SrCrO2 (P4/mmm) by PBEsol+U => maximum site-projected spin moment 2.920 Bohr magnetons
AgAlSiTe4 (I-4), +2.4% uniaxial deformation along [001] by LDA => calculated E_gap 1.22 eV